compound & case & theory & remark & d$_{min}$ of the La atom (bond to O) [Å] & Bader partial charge of La [e] \\
\hline
La_Mo in Mo(110)/a-Al$_2$O$_3$/Mo(110) (O excess of 6.2 nm⁻²) & outermost electrode layer at interface 1, site coordinated by 6 Mo + 3 O, 8.9×10¹³ cm⁻² & r2SCAN & one site in one model & 2.35 & 1.50 \\
La_Mo in Mo(110)/a-SiO$_2$/Mo(110) (O excess of 1.8 nm⁻²) & 1.6 Å from the outermost electrode layer at interface 1, site with 6 Mo + 2 O nearest neighbours, areal density 8.9×10¹³ cm⁻² & r2SCAN & one site in one model; the defect moves or rebonds away from this site & 2.21 & 1.76 \\